Computed values

ZnFeAuSe3 [P21212] by r2SCAN+rVV10 => enthalpy of formation -0.40 eV per atom
Mg11Mn8Fe2Ge8VO40 [R-3m] by r2SCAN+U => elastic shear modulus 87 GPa, E 223 GPa
Cr2Ga3Si [Cmce] by r2SCAN => crystallographic density Dx 6.32 g cm⁻³, energy relative to competing phases 58 meV/atom, cohesive energy 3.45 eV per atom, DOS at the Fermi level 0.23 per eV per atom
ZrV2O6 [P21/c] by r2SCAN+U => total magnetic moment per atom 0.22 μ_B/atom